Simulation summary

formula & symmetry & functional & result \\
\hline
Al$_{5}$CdIr$_{6}$ & Cmmm & r2SCAN meta-GGA & density of states within about 0.4 eV of the Fermi level 0.144 states/eV per atom \\
PbCuY & P6$_{3}$/mmc & HSE12s+SOC & calculated band gap 0.0 eV \\